Calculated properties

## Sr4Rh3Zn (Pmm2)
r2SCAN meta-GGA results
largest on-site spin moment (sphere-integrated): 0.30 Bohr magnetons

## Li2HgGa2I6 (P-1)
r2SCAN+rVV10 results
5d-projected electron count per Hg site in the occupied bands: 9.9
occupied Hg 5d band centre relative to the VBM: -6.10 eV
4s-projected electron count per Ga site in the occupied bands: 1.4
occupied Ga 4s band centre relative to the VBM: -5.42 eV
4p-projected electron count per Ga site in the occupied bands: 1.8
5p-projected electron count per I site in the occupied bands: 5.4